According to DFT-HSE06, RaNa4P2 (R-3m, No. 166) (under uniaxial strain of -3% in the [1-100] direction) has a cell parameter a of 4.811 Å, a lattice parameter c of 26.46 Å, a volumetric mass density of 3.500 g/cm³, an average nearest-neighbor distance of 2.929 Å, a minimum distance from Ra to its nearest neighbors of 3.494 Å and a longest Ra bond length in the first coordination shell of 3.701 Å.

According to r²SCAN+rVV10, FeCoS2 (P-4m2) (remark: without LO-TO splitting) has a highest Γ-point phonon frequency of 417 cm⁻¹.

According to DFT-r2SCAN, SnPbAs2 (I-42d, No. 122) (at the lattice parameters of CdSnAs2) (remark: without LO-TO splitting) has a highest Γ-point phonon frequency of 258 cm⁻¹.

According to DFT-HSE06, Ba4MgS5 (R-3m) has a theoretical E_gap of 2.9 eV.

At the DFT-r2SCAN level, Mn2Pb2S3Te (Pm, No. 6) shows a total magnetic moment per atom of 0.0 Bohr magnetons per atom.

At the DFT-HSE06 level, Al5P3AsSb (R3m, No. 160) shows a theoretical E_gap of 0.7 eV.

At the DFT-r2SCAN level, Cr3VZr4Ge4 (C2/m, No. 12) (remark: doubtful) shows a total magnetic moment per atom of 0.1 Bohr magnetons per atom.

At the PET-MAD-S 1.6 (machine-learned potential) level, SnVHf (I4/mmm, No. 139) shows a second-order elastic constant C44 of 62.82 GPa and a νH of 0.339.

According to DFT-r2SCAN, CaYPd4Al2 (P-6m2) has a volume of 19 Å³/atom.

According to DFT-HSE06, SrMgF2 (R-3m, No. 166) has an E_form of -2.3 eV per atom.

At the DFT-PBEsol level, Ir3Fe (P4/mmm, No. 123) (biaxially strained by +3.6% in the (110) plane, cell otherwise fixed) shows a total magnetic moment per atom of 0.0 Bohr magnetons per atom.

According to DFT-HSE06, BiZnHf (I4/mmm, No. 139) has a volume of 23 Å³/atom.